[transition-state theory on ωB97M-V//r2SCAN+rVV10] a-HfO₂ slab with 6.7 surface OH per nm², reaction MoCp2H2 → MoH(C5H5)2* + H* (MoCp2H2 = bis(cyclopentadienyl)dihydridomolybdenum), 1.19 nm² cell, gas at 10 Pa (remark: r2SCAN+rVV10 missed its lab check on sticking probabilities; from a constrained structure, not a true saddle; one patch of a glass that a learned potential made; with estimated vibrations): log10 of the rate constant of the reaction from the adsorbed state in s⁻¹ (250 °C) = -13.0